Simulation summary

According to HSE06 on r²SCAN geometries, an O atom (bonded to 2 Ga and 1 Zn at 1.84 to 1.95 Å) in non-crystalline InGaZnO4 (non-defective cell, melt-quench realization 1) (remark: such values missed their lab check; a learned potential made the glass) has a quadrupole coupling C_Q of ¹⁷O of 5.26 MHz.